Computed values

According to r2SCAN, an O atom (bonded to 1 In, 1 Ga and 2 Zn; 3.01 Å from the defect) at an O vacancy (charge 0; the missing O was bonded to 2 In, 1 Ga and 1 Zn; nearest metals Ga at 1.4 Å, Zn at 1.6 Å, In at 2.5 Å, In at 2.9 Å and Ga at 3.1 Å) in amorphous InGaZnO4 of low density (5.53 g/cm³) (remark: not checked against measurements; a learned potential made the glass; with the core hole its sign may differ) has an initial-state O 1s binding-energy shift (relative to its element's mean in the defect-free film) of 0.44 eV and an initial-state O 1s binding-energy shift (relative to the same atom without the defect) of -0.10 eV.